Computed values

When BaAuP in I-4m2 is calculated with PET-OMat-S (machine-learned potential), the modulus of rigidity (Hill average) is 25.19 GPa, the Young's modulus (Voigt–Reuss–Hill average) is 64.96 GPa, the elastic tensor component C11 is 80.54 GPa, the elastic tensor component C12 is 40.76 GPa, the elastic tensor component C13 is 27.70 GPa and the elastic tensor component C33 is 110.5 GPa.